HSE06+D3(BJ) predicts that a near-interface V_S–O defect in an a-HfO2/ML MoS2 stack (1.5 Å inside the MoS2 monolayer, measured from interface 1) (remark: one site in one model; shallow levels aren't counted) has a stable charge across the gap of monolayer MoS2 of 0.00 e.
HSE06+D3(BJ) predicts that an O vacancy near the interface of amorphous Al2O3 on monolayer MoS2 (6.3 Å into the amorphous Al2O3 from interface 2, at a site bonded to 3 Al) (remark: one site in one model; shallow levels aren't counted; includes a wider rearrangement of the stack; a lower structure may be missing) has a stable charge across the gap of monolayer MoS2 of 2 e.